First-principles data

vdW-DF-C09 predicts that Y<sub>8</sub>Co<sub>3</sub>IrPd<sub>2</sub> [#6] (remark: doubtful: it includes the strain energy of another functional's geometry) has a formation energy referenced to the R-3m phases of Y<sub>4</sub>Ir<sub>2</sub>Pd and Y<sub>4</sub>Co<sub>2</sub>Pd of 2.472 meV atom⁻¹.